Calculated properties

Al2Cu2PdPtTi2 in No. 115 by r²SCAN => ε2^inter(0.5 eV) 1.2, ε2^inter(0.75 eV) 8.2, ε2^inter(1 eV) 53, ε2^inter(1.25 eV) 43, ε2^inter(1.5 eV) 25, ε2^inter(2 eV) 17
Mg2Ga4Ge in I4/mmm by r²SCAN => ε2^inter(0.5 eV) 57, ε2^inter(0.75 eV) 45, ε2^inter(1 eV) 47, ε2^inter(1.25 eV) 49, ε2^inter(1.5 eV) 41, ε2^inter(2 eV) 41
Ba3Bi2Sb4 in No. 12 by r2SCAN+rVV10 => ε2^inter(0.5 eV) 22, ε2^inter(0.75 eV) 36, ε2^inter(1 eV) 34, ε2^inter(1.25 eV) 24, ε2^inter(1.5 eV) 17, ε2^inter(2 eV) 13
Al8HfSc3 in No. 156 by r²SCAN => ε2^inter(3 eV) 18, ε2^inter(5 eV) 9.3